Simulation summary

compound & symmetry & system & functional & formation enthalpy [eV atom⁻¹] \\
\hline
Nb₂V₂Pt & Pm, #6 & Pm ordering, 52% unlike pairs & DFT (PBEsol) & -0.20 \\
Mn₂AgAl₃ & P4/mmm, #123 & - & PET-OMat-S (machine-learned potential) & -0.23 \\